Simulation summary

optB88-vdW//rev-vdW-DF2 predicts that the reaction Ir(EtCp)(cod)* + O* → Ir(cyclo[CCH2CH2CHCHCH2CH2CH])(EtCp)* + OH* on Ir(211) (cod: 1,5-cyclooctadiene) (remark: this method puts whole depositions too far uphill; an adsorbate's ring lies on the surface, and has nearly left its metal) has a reaction energy (each species adsorbed separately) of -1.12 eV.